Computed values

| Compound | Space group | Theory | ⟨ε2^inter⟩ (800–2500 nm) |
|---|---|---|---|
| TiPd2Pt | Cmcm | r2SCAN | 33 |
| Li2TiIr2ZnGa2 | P-4m2 | r2SCAN | 24 |
| Sn₂Cu₄Sr | #140 | r2SCAN | 19 |
| Rh₂ThSi₂ | #139 | r2SCAN | 31 |